Calculated properties

rev-vdW-DF2//r2SCAN+rVV10 gives a neutral S atom on Si's site in clean Si(001)-(2×1) surface, ε_xx = ε_yy = +1.5% (surface cell area 2.44 nm²) (remark: r2SCAN+rVV10 missed its lab check; its electronic state is in doubt; may include the trapping of the dopant's carrier; the reference's carrier lies at the surface, so it depends on that one's depth) an energy change on moving the atom from the ninth layer to the top layer of -2.75 eV, a third-layer segregation energy under a dimer row, referenced to the ninth layer, negative if favourable of -1.10 eV, a segregation energy from the ninth to the fourth atomic layer (between the dimer rows), negative if favourable of -0.24 eV and an E_seg(9→6), negative = favourable of -0.17 eV.
rev-vdW-DF2//r2SCAN+rVV10 predicts that a neutral S atom on Ge's site in clean Ge(001)-(2×1) (surface cell area 1.28 nm²) (remark: r2SCAN+rVV10 missed its lab check; may include the trapping of the dopant's carrier) has an energy change on moving the atom from the ninth layer to the top layer of -2.45 eV, a segregation energy from the ninth to the second atomic layer, negative if favourable of -1.08 eV, an E_seg, 9th → 3rd layer, between dimer rows (negative if favorable) of -0.31 eV and an E_seg(9→6), negative = favourable of -0.11 eV.